First-principles data

Task: estimate the r2SCAN+U+rVV10 result for C14H18Co2N2O14 (#2).
Answer: mean atoms-in-molecules (AIM) basin volume for N 12.8 Å³, mean atoms-in-molecules (AIM) basin volume for H 3.2 Å³, mean atoms-in-molecules (AIM) basin volume for Co 9.6 Å³, mean atoms-in-molecules (AIM) basin volume for C 8.4 Å³ and mean atoms-in-molecules (AIM) basin volume for O 16.6 Å³

Q: What does r2SCAN+rVV10 give for Pb6BiSb2I3 (C2/m)?
A: The mean atoms-in-molecules (AIM) basin volume for Pb is 29.9 Å³, the mean atoms-in-molecules (AIM) basin volume for Bi is 39.9 Å³, the mean atoms-in-molecules (AIM) basin volume for Sb is 38.1 Å³ and the mean atoms-in-molecules (AIM) basin volume for I is 45.2 Å³.

Q: What does DFT-r2SCAN give for PdGaTeO6 (C2/c)?
A: The mean atoms-in-molecules (AIM) basin volume for Pd is 12.9 Å³, the mean atoms-in-molecules (AIM) basin volume for Ga is 6.8 Å³, the mean atoms-in-molecules (AIM) basin volume for Te is 8.6 Å³ and the mean atoms-in-molecules (AIM) basin volume for O is 11.7 Å³.

Q: What does DFT-r2SCAN give for Sr2Ir2CuSi3 (Amm2)?
A: The mean atoms-in-molecules (AIM) basin volume for Sr is 17.3 Å³, the mean atoms-in-molecules (AIM) basin volume for Ir is 22.8 Å³, the mean atoms-in-molecules (AIM) basin volume for Cu is 19.5 Å³ and the mean atoms-in-molecules (AIM) basin volume for Si is 17.2 Å³.

Q: What does DFT-r2SCAN give for LiMgRhF6 (#102)?
A: The mean atoms-in-molecules (AIM) basin volume for Li is 2.9 Å³, the mean atoms-in-molecules (AIM) basin volume for Mg is 4.5 Å³, the mean atoms-in-molecules (AIM) basin volume for Rh is 11.9 Å³ and the mean atoms-in-molecules (AIM) basin volume for F is 13.2 Å³.

Q: What does DFT-r2SCAN give for Pd4Bi (Imma)?
A: The mean atoms-in-molecules (AIM) basin volume for Pd is 16.5 Å³ and the mean atoms-in-molecules (AIM) basin volume for Bi is 18.9 Å³.

Task: estimate the DFT-r2SCAN result for Hf3Pd2Al4 (#12).
Answer: mean atoms-in-molecules (AIM) basin volume for Hf 15.6 Å³, mean atoms-in-molecules (AIM) basin volume for Pd 26.2 Å³ and mean atoms-in-molecules (AIM) basin volume for Al 14.1 Å³

Task: estimate the r2SCAN+rVV10 result for FrPdTe (#12).
Answer: mean atoms-in-molecules (AIM) basin volume for Fr 43.8 Å³, mean atoms-in-molecules (AIM) basin volume for Pd 24.0 Å³ and mean atoms-in-molecules (AIM) basin volume for Te 41.8 Å³

Task: estimate the DFT-r2SCAN result for La2NiCuCd4 (Amm2).
Answer: mean atoms-in-molecules (AIM) basin volume for La 23.5 Å³, mean atoms-in-molecules (AIM) basin volume for Ni 17.5 Å³, mean atoms-in-molecules (AIM) basin volume for Cu 17.8 Å³ and mean atoms-in-molecules (AIM) basin volume for Cd 23.4 Å³

Q: What does DFT-r2SCAN give for V7Al45 (#12)?
A: The mean atoms-in-molecules (AIM) basin volume for V is 15.4 Å³ and the mean atoms-in-molecules (AIM) basin volume for Al is 15.9 Å³.

Q: What does r2SCAN+rVV10 give for NaLi2InBr6 (#146)?
A: The mean atoms-in-molecules (AIM) basin volume for Na is 9.3 Å³, the mean atoms-in-molecules (AIM) basin volume for Li is 3.9 Å³, the mean atoms-in-molecules (AIM) basin volume for In is 15.2 Å³ and the mean atoms-in-molecules (AIM) basin volume for Br is 37.5 Å³.

Task: estimate the DFT-r2SCAN result for BaIr2Si9 (#15).
Answer: mean atoms-in-molecules (AIM) basin volume for Ba 24.3 Å³, mean atoms-in-molecules (AIM) basin volume for Ir 22.4 Å³ and mean atoms-in-molecules (AIM) basin volume for Si 15.5 Å³

Q: What does DFT-r2SCAN give for ZnCrN2 (#33)?
A: The mean atoms-in-molecules (AIM) basin volume for Zn is 10.5 Å³, the mean atoms-in-molecules (AIM) basin volume for Cr is 8.5 Å³ and the mean atoms-in-molecules (AIM) basin volume for N is 13.0 Å³.

Task: estimate the r2SCAN+rVV10 result for TlAgBaCl6 (#149).
Answer: mean atoms-in-molecules (AIM) basin volume for Tl 17.6 Å³, mean atoms-in-molecules (AIM) basin volume for Ag 19.1 Å³, mean atoms-in-molecules (AIM) basin volume for Ba 28.3 Å³ and mean atoms-in-molecules (AIM) basin volume for Cl 32.8 Å³

Task: estimate the DFT-r2SCAN result for LiYCu2P2 (#164).
Answer: mean atoms-in-molecules (AIM) basin volume for Li 3.1 Å³, mean atoms-in-molecules (AIM) basin volume for Y 14.6 Å³, mean atoms-in-molecules (AIM) basin volume for Cu 13.7 Å³ and mean atoms-in-molecules (AIM) basin volume for P 22.4 Å³

Q: What does DFT-r2SCAN give for Cu8Al2Ge (#12)?
A: The mean atoms-in-molecules (AIM) basin volume for Cu is 13.1 Å³, the mean atoms-in-molecules (AIM) basin volume for Al is 7.6 Å³ and the mean atoms-in-molecules (AIM) basin volume for Ge is 14.8 Å³.

Task: estimate the r2SCAN+U+rVV10 result for Co(N2H5)2(SO4)2 (#2).
Answer: mean atoms-in-molecules (AIM) basin volume for Co 9.4 Å³, mean atoms-in-molecules (AIM) basin volume for N 11.0 Å³, mean atoms-in-molecules (AIM) basin volume for H 2.5 Å³, mean atoms-in-molecules (AIM) basin volume for S 3.6 Å³ and mean atoms-in-molecules (AIM) basin volume for O 15.3 Å³

Task: estimate the r2SCAN+rVV10 result for RbK4AuP2 (#194).
Answer: mean atoms-in-molecules (AIM) basin volume for Rb 28.7 Å³, mean atoms-in-molecules (AIM) basin volume for K 25.1 Å³, mean atoms-in-molecules (AIM) basin volume for Au 34.3 Å³ and mean atoms-in-molecules (AIM) basin volume for P 47.3 Å³

Q: What does DFT-r2SCAN give for Ba6Ag2S (#14)?
A: The mean atoms-in-molecules (AIM) basin volume for Ba is 42.5 Å³, the mean atoms-in-molecules (AIM) basin volume for Ag is 58.0 Å³ and the mean atoms-in-molecules (AIM) basin volume for S is 35.3 Å³.

Task: estimate the DFT-r2SCAN result for Nb3Fe7CoAl (#156).
Answer: mean atoms-in-molecules (AIM) basin volume for Nb 14.9 Å³, mean atoms-in-molecules (AIM) basin volume for Fe 13.0 Å³, mean atoms-in-molecules (AIM) basin volume for Co 13.8 Å³ and mean atoms-in-molecules (AIM) basin volume for Al 10.8 Å³

Q: What does DFT-r2SCAN give for Eu2Mo3O10(SeO3)2·H2O (#11)?
A: The mean atoms-in-molecules (AIM) basin volume for Eu is 15.0 Å³, the mean atoms-in-molecules (AIM) basin volume for Mo is 9.1 Å³, the mean atoms-in-molecules (AIM) basin volume for H is 1.7 Å³, the mean atoms-in-molecules (AIM) basin volume for Se is 15.5 Å³ and the mean atoms-in-molecules (AIM) basin volume for O is 15.1 Å³.

Q: What does DFT-r2SCAN give for HfCoIr (Imma)?
A: The mean atoms-in-molecules (AIM) basin volume for Hf is 13.3 Å³, the mean atoms-in-molecules (AIM) basin volume for Co is 12.1 Å³ and the mean atoms-in-molecules (AIM) basin volume for Ir is 20.3 Å³.

Task: estimate the DFT-r2SCAN result for YPdCuZn (#160).
Answer: mean atoms-in-molecules (AIM) basin volume for Y 15.8 Å³, mean atoms-in-molecules (AIM) basin volume for Pd 23.1 Å³, mean atoms-in-molecules (AIM) basin volume for Cu 17.7 Å³ and mean atoms-in-molecules (AIM) basin volume for Zn 15.6 Å³

Task: estimate the r2SCAN+rVV10 result for SnTaS4 (C2/m).
Answer: mean atoms-in-molecules (AIM) basin volume for Sn 15.5 Å³, mean atoms-in-molecules (AIM) basin volume for Ta 12.3 Å³ and mean atoms-in-molecules (AIM) basin volume for S 26.1 Å³